Computed values

## a free-standing (001) film of 2 cation layers cut from polar orthorhombic (Pca21) HfO2, polar axis c, 1×2 cell, with 1 × (O²⁻ added on the positive face and O²⁻ taken off on the negative face) per 52 Å² cell, faces named by its polarization as cut
r²SCAN+rVV10 results
remark: not checked against measurements; the film left that phase as it relaxed, and what it became depends on the search
excess energy per surface area (mean of both faces, relative to the crystal): 1.681 J/m²
energy relative to the bulk monoclinic (P21/c) phase: 1419.0 meV per cation
vacuum level at the polarization's positive face minus that at its negative face: 0.00 eV